DFT results

HSE06-D3(BJ)//r²SCAN+rVV10 predicts that the etch step (*Si)SiH2F + HF(g) + H2O(g) → *SiH + H2O(g) + SiH2F2(g) (HF breaking the last Si-Si back bond, with H2O as the proton's relay) on H-terminated Si(111) (one H per surface Si atom) (supercell cross-section 1.15 nm²) (remark: r2SCAN+rVV10 missed its lab check on barriers) has an activation energy from the adsorbed state of 1.08 eV, a barrier height relative to the separated reactants of 0.31 eV and a reverse activation energy relative to the adsorbed products of 1.80 eV.

HSE06-D3(BJ)//r²SCAN+rVV10 predicts that the reaction O-H* + O-WCl4* → (O)2WCl3* + HCl (later ligand exchange; following O-H* + WCl5 → O-WCl4* + HCl; the grafted W is bonded to one O and one OH of the surface) on a-SiO2 surface, OH coverage 4.1 nm⁻² (periodic surface cell, 1.45 nm²) (remark: r2SCAN+rVV10 missed its lab check on barriers; a higher saddle may lie on the way; a lower path may exist; one patch of a glass that a learned potential made) has a reaction barrier of 0.71 eV, a reverse activation energy from the adsorbed products of 0.07 eV and an energetic span of the reaction path, desorption included (largest rise from any state to a later one) of 0.97 eV.